Calculated properties

TiMoSe2Te2 (P-6m2, No. 187); PBE+D3(BJ); E_f: -0.57 eV atom⁻¹
ordered Hf0.5Zr0.5O2 (R-3m, No. 166), under 3 GPa pressure; MACE-MPA-0 (machine-learned potential); volume: 11.0 Å³ per atom